Simulation summary

With PET-OMAD-S (machine-learned potential), we obtain for orthorhombic ordered Hf₀.₅Ti₀.₅C in Pmmn, No. 59 (remark: without LO-TO splitting) a highest-frequency Γ mode without LO–TO splitting of 684 cm-1. Calculations on tetragonal CsInTe₂ in I4̄m2, No. 119 with SCAN (remark: doubtful: it includes the strain energy of another functional's geometry) yield an enthalpy of formation of -0.82 eV atom⁻¹. With r²SCAN, we obtain for Na4BrCl3 in Amm2 (remark: doubtful: the cell and its end members may not have kept one structure) a mixing enthalpy with respect to P42/mnm NaBr and P42/mnm NaCl of 2.056 meV per atom. With GW (G0W0@HSE06), we obtain for hexagonal BaTe (barium telluride) in P6₃/mmc, No. 194 a calculated min. direct gap of 2.939 eV. With HSE06, we obtain for Ta4Nb4NiPd3 in I4mm (at 6 GPa) a D(E) averaged from about 0.4 eV below to about 0.4 eV above EF of 0.600 states/eV per atom. Calculations on MgBiSe2Br in C2/m with HSE06 yield a calculated bandgap of 2.49 eV. With HSE06, we obtain for monoclinic In₂C₃N₆ in C2/m, No. 12 ([100] axis strained uniaxially by -3%) a lowest zone-center optical phonon frequency (negative if imaginary) of 85.67 cm-1. Calculations on antiperovskite Ca3SnO in Pm-3m (+1.5% biaxial strain in the (111) plane) with r²SCAN yield a lowest zone-center optical phonon frequency (negative if imaginary) of 95.09 cm-1.